Calculated properties

| compound | symmetry | theory | net magnetization [Bohr magnetons per atom] |
|---|---|---|---|
| PtPoO4 | Pbcn | r2SCAN+rVV10 | 0.00 |
| IrRb2Cl6 | Fm-3m | r2SCAN+rVV10 | 0.11 |
| Pd2FeTe2 | P2_1/m | r2SCAN | 0.62 |
| TaBaO2N | Pmma | PBE | 0.00 |
| Os2La2O11 | I4/mmm | r2SCAN | 0.00 |
| CrRbCl3 | Cc | r2SCAN+U | 0.00 |
| Pb3Pd9Na8 | R-3m | PBE | 0.00 |
| MnLu2O4 | Fd-3m | r2SCAN | 0.00 |
| HfIrSn | F-43m | r2SCAN | 0.00 |
| GaH2Br5 | P1 | r2SCAN+rVV10 | 0.00 |
| TiLi3RbS4 | R3m | r2SCANh | 0.00 |
| HgY2F7 | C2/m | PBE | 0.00 |
| Al11Y3 | Immm | PBE | 0.00 |
| ZrB2C2 | Pbam | PBE | 0.00 |
| KCuMo2O8 | C2/m | r2SCAN | 0.00 |
| Fe2CdOCl6 | R-3 | r2SCAN+U | 0.00 |